compound, case, method, remark, "log10 of the equilibrium fractional coverage by the intact molecule at 250 °C, ignoring reactions"
amorphous HfO₂ with 6.7 OH/nm², "HfCl4 adsorbed on a full inhibitor layer of CF3C2H4SH (bound by CF3C2H4SH + OH* → C3H4SF3* + H2O; 3.3 per nm²), less one molecule per cell,, 1.19 nm² cell, gas at 10 Pa", transition-state theory on HSE06-D3(BJ)//r2SCAN+rVV10, not checked against measurements; one patch of a glass that a learned potential made; with estimated vibrations, 0.0